With PBEsol+D3, we obtain for the (110) surface of zinc-blende AlAs (space group F-43m) (22.3 Å film) an E_surf of 1.01 J m⁻². Calculations on the (10-10) surface of hcp Tc (space group P63/mmc) (4.7 Å film) with r2SCAN (remark: doubtful: it includes the strain energy of another functional's geometry) yield an E_surf of 2.69 J m⁻². Calculations on a (100) slab of FeB-type TiSi (space group Pnma, no. 62) (16.1 Å film) with PBE yield an electronic DOS in a window of about ±0.2 eV centered on the Fermi energy of 0.500 states/eV per atom. Calculations on a sheet of WPBr (space group R3m) (2 layers) with LDA yield a computed E_g of 0.00 eV. Calculations on a tellurium-on-sulfur substitution (next to 3 Pt) in PtSnS2Se2 (space group P3m1, no. 156) (1 in 8) with PET-OMat-S+D3(BJ) (machine-learned potential) yield a substitution energy E_sub of 0.16 eV. Calculations on TaV4 (space group C2/m) with PBEsol yield an electronic DOS in a window of about ±0.2 eV centered on the Fermi energy of 1.631 states/eV per atom. Calculations on a (100) slab of TaVO4 (space group Cmmm, no. 65) (13.2 Å film) with r2SCAN yield a vacuum work function of 4.56 eV. With PBE, we obtain for a tin-on-bismuth substitution in a sheet of BiSbTe3 (1 in 4) a vacuum work function of 5.00 eV.